First-principles data

1. amorphous InGaZnO4 with a low mass density of 4.75 g cm⁻³, Ga atom (bonded to 5 O at 1.82 to 2.08 Å), quenched, defect-free, sample ID 4: LAK on r2SCAN geometries (remark: such values missed their lab check; a learned potential made the glass) ⁷¹Ga quadrupolar coupling constant C_Q -18.7 MHz